Calculated properties

amorphous InGaZnO4 (cooled at 270 K/ps), Ga atom (bonded to 4 O at 1.84 to 1.87 Å) (the higher in coupling of 2 such), defect-free, quenched sample 2 / LAK on r2SCAN geometries (remark: such values missed their lab check; a learned potential made the glass) / ⁷¹Ga C_Q 8.3 MHz
Ga2O3 in the amorphous phase, Ga atom (bonded to 4 O; 2.76 Å from the defect) at an O vacancy holding two H (charge +2; as one H on metal and a hydroxyl; the missing O was bonded to 3 Ga; nearest metals Ga at 1.8 Å, Ga at 1.9 Å, Ga at 2.2 Å, Ga at 2.8 Å and Ga at 2.9 Å) / HSE06 on r2SCAN geometries (remark: such values missed their lab check; a learned potential made the glass; the sign means little, as η is near 1) / ⁷¹Ga C_Q 23.2 MHz